Computed values

MgCd₂Zn₂O₅ (space group I-4m2), V(O)⁰ center (next to 4 Zn), supercell size: 50 atoms, reference: pure elements by PBEsol+D3 (remark: doubtful: it includes the strain energy of another functional's geometry) → defect formation enthalpy ΔHf 4.06 eV
HgZnSTe (space group P3m1), V(Te)⁰ center (site 3 of 3), supercell size: 36 atoms, reference: pure elements by PET-OMat-S (machine-learned potential) → defect formation enthalpy ΔHf 0.66 eV
Zr₂Ti₅NiSi₈ (space group Pm), V(Zr)⁰ center (5-fold site), supercell size: 32 atoms, reference: pure elements by PBEsol → defect formation enthalpy ΔHf 3.60 eV
barium hafnium sulfide (space group Cmcm), Hfᵢ⁰ center, supercell size: 30 atoms, reference: pure elements by HSE06 (remark: doubtful: it includes the strain energy of another functional's geometry) → defect formation enthalpy ΔHf 0.20 eV
ordered Sn₀.₂₅Si₀.₂₅Ge₀.₅ (space group P1), V(Ge)⁰ center (site 3 of 8), supercell size: 32 atoms, reference: pure elements by SCAN (remark: doubtful: it includes the strain energy of another functional's geometry) → defect formation enthalpy ΔHf 2.04 eV
HfPt4S4Se6 (space group C2/m), neutral Se vacancy (site 3 of 3), 30-atom cell, from the pure elements by r2SCAN+D3(BJ) → defect formation enthalpy ΔHf 2.21 eV
Cd₅HgSSe₅ (space group R3), Hᵢ⁰ center, supercell size: 24 atoms, reference: pure elements by PBEsol → defect formation enthalpy ΔHf 1.40 eV
Cs₂TaBr₆ (space group Fm-3m), Oᵢ⁰ center, supercell size: 36 atoms, reference: pure elements by LDA (remark: doubtful: it includes the strain energy of another functional's geometry) → defect formation enthalpy ΔHf -3.18 eV
Pb3CdSn3Te7 (space group P1), neutral Pb vacancy (site 2 of 3), 28-atom cell, from the pure elements by HSE06 (remark: doubtful: it includes the strain energy of another functional's geometry) → defect formation enthalpy ΔHf 1.53 eV
RbMg₄Sb₃ (space group R-3m), V(Rb)⁰ center, supercell size: 32 atoms, reference: pure elements by optB88-vdW (remark: doubtful: it includes the strain energy of another functional's geometry) → defect formation enthalpy ΔHf 2.53 eV
SrCaMgPAs (space group Cmc2₁), Sr(Ca)⁰ center, supercell size: 60 atoms, reference: pure elements by r2SCAN+rVV10 → defect formation enthalpy ΔHf 0.21 eV
CaLaAuCu (space group F-43m), neutral Au-on-La antisite, 32-atom cell, from the pure elements by PBEsol (remark: doubtful) → defect formation enthalpy ΔHf 1.43 eV
Cu3PS4 (space group P-43m), neutral S-on-P antisite, 32-atom cell, from the pure elements by PET-OMAD-S (machine-learned potential) → defect formation enthalpy ΔHf 2.00 eV
FeCoSi (space group P-62m), Fe(Co)⁰ center, supercell size: 27 atoms, reference: pure elements by HSE06 (remark: doubtful: it includes the strain energy of another functional's geometry) → defect formation enthalpy ΔHf 0.34 eV
Hf₅TiN₆ (space group P2/m), Ti(Hf)⁰ center (site 3 of 3), supercell size: 24 atoms, reference: pure elements by r2SCAN+SOC (remark: doubtful: it includes the strain energy of another functional's geometry) → defect formation enthalpy ΔHf 0.03 eV
HfZr2TiS8 (space group Cm), neutral Hf-on-Zr antisite (site 2 of 2), 24-atom cell, from the pure elements by HSE06+D3(BJ) (remark: doubtful: it includes the strain energy of another functional's geometry) → defect formation enthalpy ΔHf -0.09 eV